{"compound": "a 6-atom Ta cluster on Pt(111)", "system": "lowest flat-lying form", "method": "r2SCAN+rVV10", "remark": "the program warned about an electronic state", "r_min(Ta-Ta) within the cluster [Å]": 2.71, "shortest interatomic distance to Pt in the surface [Å]": 2.47, "sum of the Bader charges of the cluster atoms [e]": 4.83, "μ_spin(cluster), Hirshfeld [μB]": 0.0, "cluster–support adhesion energy, E_adh (gas-phase cluster fixed in the adsorbed geometry as reference, positive for binding) [eV]": 27.11}
{"compound": "Ta_3 cluster on the bare CoSi2(111) surface, Si-Co-Si trilayer termination", "system": "most stable of the structures adsorbed flat", "method": "r2SCAN+rVV10", "r_min(Ta-Ta) within the cluster [Å]": 2.90, "shortest interatomic distance to Si in the surface [Å]": 2.49, "sum of the Bader charges of the cluster atoms [e]": 2.40, "μ_spin(cluster), Hirshfeld [μB]": 0.0, "cluster–support adhesion energy, E_adh (gas-phase cluster fixed in the adsorbed geometry as reference, positive for binding) [eV]": 16.95}